According to HSE06, ordered Hf$_{0.5}$Zr$_{0.5}$NiSi$_{2}$ in P4mm, #99 has an average DOS within approximately ±0.4 eV of the Fermi level of 0.446 states/eV per atom.

At the PBEsol level, MgSnO3 in Cmcm shows a median optical transition energy of 8.511 eV.

At the PBEsol level, ordered Na$_{0.5}$Li$_{0.5}$TaO$_{3}$ in R3, #146 (superlattice with 2/2 periodicity) shows a heat of formation of -2.71 eV atom⁻¹.

At the PBEsol level, KRbEu2O4 in P2/m (1 + 1 superlattice) shows an average distance d$_{avg}$ from Rb to the 6 nearest atoms of 2.861 angstrom and an average distance d$_{avg}$ from K to the 6 nearest atoms of 2.846 angstrom.